{"formula": "gas-phase ion-pair formation e⁻ + Ga(OMe) → Ga⁺ + OCH3⁻ + e⁻", "xc": "r2SCAN-D4//ωB97X-D3(BJ)", "remark": "not checked against measurements", "0 K thermochemical threshold energy [eV]": 8.73}